Calculated properties

an O vacancy near the interface of Al2SiO5 on GaN(0001), 2.5 Å into the amorphous Al2SiO5 from interface 2, the N face, (000-1), of GaN against Al2SiO5, at a site bonded to 1 Al + 1 Si by hybrid DFT (HSE06) (remark: one site in one model; a metastable level; not converged with the cell's size; this method missed its lab check) -> trap energy E_T − E_V for the +1/0 transition, with respect to the GaN valence band 2.05 eV, E_C − E_t (+1/0, GaN) 1.16 eV, thermodynamic charge-state transition energy (+1/0) measured from the valence band top of amorphous Al2SiO5 2.96 eV, thermodynamic transition level (+1/0), energy below the conduction band minimum of amorphous Al2SiO5 2.75 eV
polar orthorhombic HfO2 (space group Pca2_1, #29), complex of La incorporated on the Hf sublattice and Si incorporated on the Hf sublattice, charge 0, spin 1/2, about C1 symmetry, nucleus: Hf with 7 O at 2.06 to 2.20 Å, 2.14 Å from the atom with the most spin by DD-PBE0 on HSE06 geometries (remark: a lower, rearranged state exists; the electron may be partly the host's own; the isotropic part lacks core polarization) -> ¹⁷⁷Hf Fermi contact hyperfine interaction -13.5 MHz, ¹⁷⁷Hf anisotropic hyperfine parameter b (A∥ = a + 2b) -0.53 MHz